crystal & space group & system & theory & remark & result \\
\hline
monoclinic HfO$_2$ & P2$_1$/c & Lu$_\text{Hf}$-Zr$_\text{Hf}$ complex, charge 0, spin 1/2, about C1 symmetry, nucleus: O with 3 Hf at 2.04 to 2.20 Å, 2.69 Å from the atom with the most spin & HSE06 & - & ¹⁷O isotropic hyperfine coupling constant -11.7 MHz; ¹⁷O dipolar hyperfine coupling T (A∥ = a$_{iso}$ + 2T) -10.9 MHz; oxygen-17 quadrupole coupling constant (QCC) -1.69 MHz; asymmetry parameter η 0.86; integrated spin magnetization in the atom's Voronoi volume 0.062 electrons; s-projected spin magnetization within the atom's PAW sphere 0.002 electrons \\
theta-Al$_2$O$_3$ & - & N$_\text{O}$-H$_\text{i}$ complex, charge +1, spin 1/2, on the O site with 3 Al at a mean 1.79 Å, about C1 symmetry, nucleus: O with 3 Al at 1.75 to 1.87 Å, 2.9 Å from the atom with the most spin & PBEsol on HSE06 geometries & this charge is never the stable one & ¹⁷O isotropic hyperfine coupling constant -1.97 MHz; ¹⁷O dipolar hyperfine coupling T (A∥ = a$_{iso}$ + 2T) -4.80 MHz; oxygen-17 quadrupole coupling constant (QCC) 3.37 MHz; integrated spin magnetization in the atom's Voronoi volume 0.029 electrons \\
ordered Hf$_{0.5}$Zr$_{0.5}$O$_2$ & Pc & F$_\text{O}$-Ti$_\text{Hf}$ complex, polar orthorhombic phase, Hf and Zr in alternate (001) planes, charge +2, spin 1/2, on the O site with 1 Hf and 2 Zr at a mean 2.11 Å, about C1 symmetry, nucleus: O with 1 Ti at 2.10 Å, 1 Hf at 2.16 Å, 1 O at 2.22 Å and 1 Zr at 2.36 Å, with the most spin & r²SCAN on HSE06 geometries & in a test radical the isotropic part was over 25% off the all-electron value & ¹⁷O isotropic hyperfine coupling constant -89.6 MHz; ¹⁷O dipolar hyperfine coupling T (A∥ = a$_{iso}$ + 2T) -85.8 MHz \\
m-ZrO$_2$ & - & Pb$_\text{Zr}$ defect, charge -1, spin 1/2, about C1 symmetry, nucleus: O with 2 Zr at 2.00 to 2.10 Å and 1 Pb at 2.19 Å, 2.19 Å from the atom with the most spin & HSE06 & this charge is never the stable one & ¹⁷O isotropic hyperfine coupling constant -62.9 MHz; ¹⁷O dipolar hyperfine coupling T (A∥ = a$_{iso}$ + 2T) -15.0 MHz; oxygen-17 quadrupole coupling constant (QCC) -2.81 MHz; asymmetry parameter η 0.38; integrated spin magnetization in the atom's Voronoi volume 0.093 electrons; s-projected spin magnetization within the atom's PAW sphere 0.008 electrons \\
β-Ga2O3 & C2/m & Al on Ga's site next to Zn on Ga's site, charge +1, spin 1, on the Ga site with 4 O at a mean 1.84 Å and the Ga site with 6 O at a mean 2.00 Å, about C1 symmetry, nucleus: O with 3 Ga at 1.87 to 2.03 Å, 3.91 Å from the atom with the most spin & PBEsol on HSE06 geometries & - & ¹⁷O isotropic hyperfine coupling constant -19.4 MHz; ¹⁷O dipolar hyperfine coupling T (A∥ = a$_{iso}$ + 2T) -21.4 MHz; oxygen-17 quadrupole coupling constant (QCC) 0.96 MHz; integrated spin magnetization in the atom's Voronoi volume 0.269 electrons \\
hafnon (HfSiO$_4$) & - & N$_\text{O}$-Si$_\text{Hf}$ complex, charge -2, spin 1/2, about C1 symmetry, nucleus: O with 1 Si at 1.60 Å and 1 Hf at 2.11 Å, 2.5 Å from the atom with the most spin & r²SCAN on HSE06 geometries & in a test radical the isotropic part was over 25% off the all-electron value & ¹⁷O isotropic hyperfine coupling constant -75.8 MHz; ¹⁷O dipolar hyperfine coupling T (A∥ = a$_{iso}$ + 2T) -5.55 MHz \\